| Formula | Symmetry | Case | Method | Remark | Result | expt. |
|---|---|---|---|---|---|---|
| ordered Hf0.25Zr0.25Ti0.5O2 | Pm, #6 | - | DFT-PBEsol | - | average distance between Zr and its 5 nearest neighbours 2.022 Å; average distance between Hf and its 5 nearest neighbours 2.009 Å | - |
| VNbO4 | P21/c | (010) surface, 9.4 Å film | DFT-PBE | - | net magnetic moment μ 0.33 μB/atom | - |
| ordered BaSe0.5S0.5 | P4/mmm, #123 | - | GW (G0W0 from PBE) | - | calculated VBM–CBM gap 3.24 eV | - |
| GaBSb2(11-20) | R3m, #160 | 8.0 Å film | DFT (LDA) | - | electron affinity 4.39 eV | - |
| H4MnO2Br2 | C2/m, #12 | - | DFT-PBE | - | volume 16.2 A^3/atom | - |
| InRbBr4(010) | P2_1/c, #14 | 10.8 Å film | HSE06@PBE | - | electron affinity 4.10 eV | - |
| GaMo4Se4S4 | Cm, #8 | Ga(i)[0], 26-atom cell | DFT-PBEsol | doubtful | average DOS within approximately ±0.4 eV of the Fermi level 0.212 states/eV per atom | - |
| BiIn(10-10) | P6_3/mmc, #194 | 3.6 Å film | PET-MAD-S 1.6 (machine-learned potential) | - | surface formation energy 0.38 J/m2 | - |
| NiRuGe2(100) | P2_1, #4 | 9.5 Å film | DFT (r2SCAN) | - | work function Φ 4.44 eV | - |
| GeBiSbTe4 | P2_1/m, #11 | - | DFT (LDA) | doubtful: it includes the strain energy of another functional's geometry | ΔE_f -0.14 eV per atom | - |
| MoW2Si6(001) | C222, #21 | 13.2 Å film | DFT (r2SCAN) | doubtful: it includes the strain energy of another functional's geometry | surface formation energy 2.13 J/m2 | - |
| Cd2Al5 | I4/mmm | - | PET-OMat-S (machine-learned potential) | - | ΔE_f 0.10 eV per atom | - |
| PbMgO3 | R3c, #161 | - | DFT-PBEsol | - | volume 12.1 A^3/atom | - |
| antiperovskite SnCa3O | - | - | DFT-PBEsol | - | a-axis length 4.779 Å; density 3.878 g cm⁻³; average distance from each atom to its closest neighbor 2.588 Å; average distance between Sn and its 12 nearest neighbours 3.380 Å | a = 4.834 Å (antiperovskite) |
| ordered Ba0.75Sr0.25SnO2 | P1, #1 | - | SevenNet-l3i5+D3(BJ) (machine-learned potential) | - | volume 19.2 A^3/atom | - |
| ordered Mg0.75Zn0.25O | Pmmm, #47 | - | DFT (r2SCAN) | - | volume 9.4 A^3/atom | - |